Computed values

W$_2$IrB$_6$ [No. 166] | r2SCAN meta-GGA | magnetic moment: 0.00 μB per atom
KY$_2$FeO$_5$ [No. 71] | r2SCAN+U | magnetic moment: 0.00 μB per atom
FeVSiO$_4$ [No. 15] | r2SCAN+U | magnetic moment: 0.00 μB per atom
Cs$_2$AuH$_2$ [No. 164] | rev-vdW-DF2 | magnetic moment: 0.00 μB per atom
Rb$_2$CuP$_3$S$_9$ [No. 2] | HSEsol | magnetic moment: 0.00 μB per atom
TaO$_2$Cl [No. 44] | r2SCAN+rVV10 | magnetic moment: 0.00 μB per atom
LiY$_2$Tl [No. 225] | r2SCAN meta-GGA | magnetic moment: 0.11 μB per atom
Y$_4$Bi$_2$Te$_3$ [No. 166] | r2SCAN+rVV10 | magnetic moment: 0.00 μB per atom
Lu$_4$Bi$_2$O$_9$ [No. 12] | r2SCAN meta-GGA | magnetic moment: 0.00 μB per atom
LaHBr2 [P63/mmc] | HSE06+D3 | magnetic moment: 0.00 μB per atom
POBr$_3$ [No. 62] | r2SCAN+rVV10 | magnetic moment: 0.00 μB per atom
GaCrSe$_2$ [No. 166] | r2SCAN+rVV10 (remark: the magnetic order is undecided) | magnetic moment: 0.00 μB per atom